Computed values

## monoclinic ZrSnGe4Si2O16 (space group Cm, #8)
PBE results
hole mass (harmonic mean over directions): 1.535 m_e

## Na2Li4CdCl8 (space group I4/mmm)
PBEsol+D3(BJ) results
remark: doubtful
hole mass (harmonic mean over directions): 1.492 m_e

## Ga2AlPAs2 (space group Imm2)
PBEsol results
hole mass (harmonic mean over directions): 0.173 m_e
shear modulus (Hill average): 44.47 GPa
Young's modulus (Hill average): 111.5 GPa

## MgGa2SnN4 (space group Pm)
PBE+D3 results
remark: doubtful: the cell isn't fully relaxed
hole mass (harmonic mean over directions): 0.475 m_e

## Hf3N4 (space group Fd-3m)
vdW-DF-C09 results
hole mass (harmonic mean over directions): 0.624 m_e

## orthorhombic SnO (space group Pmn2_1, #31), free-standing 2D crystal, 2 layers
LDA results
remark: doubtful: this method may have relaxed the cell to another structure than the given one
hole mass (harmonic mean over directions): 3.810 m_e

## orthorhombic Zn4Se2STe (space group Pmm2, #25)
WC results
remark: doubtful
hole mass (harmonic mean over directions): 0.443 m_e

## monoclinic Li2SeO4 (space group P2_1/c, #14)
PBEsol results
remark: doubtful
hole mass (harmonic mean over directions): 8.546 m_e

## Hf3ZrS4Se4 (space group P3m1), sheet, 1 layer
PBE+D3(BJ) results
hole mass (harmonic mean over directions): 0.202 m_e

## 4H-PbI2 (space group P63mc)
PBEsol+D3(BJ) results
hole mass (harmonic mean over directions): 0.851 m_e

## rhombohedral CdMg3S3Se (space group R3m, #160)
WC results
hole mass (harmonic mean over directions): 0.573 m_e

## rhombohedral InTe (space group R3m, #160)
vdW-DF-cx results
remark: doubtful: the gap is so narrow that the bands may be inverted
hole mass (harmonic mean over directions): 0.070 m_e
experiment: InTe (tetragonal, I4/mcm): hole mass 0.26 m_e

## triclinic SnGe2SiO8 (space group P-1, #2)
r2SCAN+D3(BJ) results
hole mass (harmonic mean over directions): 1.347 m_e
energy of mixing from Ge3SiO8 and Sn3SiO8 in the C2/m structure: 30.27 meV/atom

## orthorhombic Cs2Te3 (space group Cmc2_1, #36)
PBE results
hole mass (harmonic mean over directions): 1.091 m_e

## triclinic ScInSiGeO7 (space group P1, #1)
PBE results
hole mass (harmonic mean over directions): 2.056 m_e

## tetragonal Al4Sb2AsP (space group P-42m, #111)
PBE results
hole mass (harmonic mean over directions): 0.203 m_e
shear modulus (Hill average): 34.78 GPa
Young's modulus (Hill average): 87.41 GPa
highest zone-centre vibration of the computed cell: 366.1 cm⁻¹
energy of mixing from Al4Sb3P and Al4As3P in the P-43m structure: 20.30 meV/atom